{"compound": "ordered In0.25Ga0.75Se", "space_group": "P3m1", "system": "-1.5% biaxial (0001) strain at constant perpendicular cell length", "method": "PBE+D3(BJ)", "hole effective mass (harmonic mean over directions) [m_0]": 0.208, "E_strain [meV/atom]": 4.283, "avg. in-plane stress (+ = tension) [GPa]": -1.728}